First-principles data

CHGNet 0.3.0 (machine-learned potential) predicts that Cs2CdSeSO6 in R3m (pressurized to 1.5 GPa) has an atomic volume of 18.0 Å^3/atom.

MACE-MPA-0 (machine-learned potential) gives CrAl5 in P6322 (-0.75% biaxial strain in the (0001) plane) an atomic volume of 14.5 Å^3/atom.